crystal  theory  remark  penetration barrier from above, relative to the landing site [eV]  activation energy for passing through the sheet from below, starting from the landing site [eV]
one Cu atom on free-standing monolayer 1H-WSe2 with one W vacancy  HSE06+rVV10 on r2SCAN+rVV10 geometries  not checked against measurements; assumes that the spin changes freely; leaving the opening costs more  0.04  0.04